Simulation summary

Sn₂CuPd₂ (P-3m1, no. 164) (keeping the Pd₂AgSn₂ lattice) was studied in DFT-r2SCAN (remark: without LO-TO splitting), where its highest Γ-point phonon frequency equals 177 cm-1.